Calculated properties

a free pair of neutral potassium and strontium atoms (different orbitals for different spins, lowest state found) was studied in scalar-relativistic r2SCAN (remark: spin-contaminated, so the true ground state's may differ), where its 2M_S at R = 0.9 Å equals 1.

Within ωB97M-V//ωB97X-D3(BJ), the gas-phase dissociative ionization e⁻ + GaHCl2 → GaCl2⁺ + H + 2 e⁻ (remark: not checked against measurements) is found to have a thermochemical threshold E$_{th}$(0 K) of 11.40 eV.

a free pair of neutral magnesium and strontium atoms (collision: head-on, energy: CM frame, electronic state: lowest found) was studied in scalar-relativistic CCSD(T) (remark: not checked against measurements), where its classical turning point at 1 eV equals 2.850 Å, its classical turning point at 3 eV equals 2.377 Å, its classical turning point at 100 eV equals 0.997 Å, its classical turning point at 300 eV equals 0.717 Å, its classical turning point at 1000 eV equals 0.4928 Å and its classical turning point at 3000 eV equals 0.3208 Å.

A nitrogen dopant on an oxygen site (NO) in theta-Al$_2$O$_3$ (space group C2/m) (charge +2, spin 1/2, on the O site with 3 Al at a mean 1.83 Å, about C1 symmetry, nucleus: Al with 4 O at 1.72 to 1.85 Å, 2.7 Å from the atom with the most spin) was studied in DD-PBE0 on HSE06 geometries, where its ²⁷Al C$_Q$ equals 13.7 MHz and its ∫(ρ↑ − ρ↓) dV over the atom's Voronoi cell equals 0.000 electrons.

gaseous MoO2(NH2)⁻ (singlet, anion of: amidodioxomolybdenum) was studied in ωB97X-D3(BJ), where its zero point energy (ZPE) equals 0.825 eV, its lowest harmonic frequency equals 100 cm-1 and its highest harmonic frequency equals 3687 cm-1.

gaseous ZrCpF2 (name: (cyclopentadienyl)difluorozirconium) was studied in ωB97X-D3(BJ), where its zero point energy (ZPE) equals 2.405 eV.

CH$_4$ on clean Cu(100) (non-dissociative adsorption, θ = 0.99 nm⁻²) was studied in rev-vdW-DF2 (remark: the same calculation in r2SCAN+rVV10 missed its lab check), where its adsorption energy (negative if bound) equals -0.12 eV.

a free-standing α-PbO$_2$-type (Pbcn) TiO$_2$(001) slab with 4 cation layers (hkl relative to a 4.5 Å × 5.5 Å × 4.9 Å cell, unpassivated) was studied in r2SCAN+rVV10 (remark: not checked against measurements), where its cation interlayer distance d_1,2, counted from the surface and averaged over the two sides of the slab equals 2.352 Å and its cation interlayer distance d_2,3, counted from the surface and averaged over the two sides of the slab equals 2.536 Å.